Simulation summary

- HgCdSTe in R3m: vdW-DF3-opt2 calculated energy gap 0.00 eV
- Ag2CuNi in Cmm2, No. 35, (2+2) SL: PBEsol calculated energy gap 0.00 eV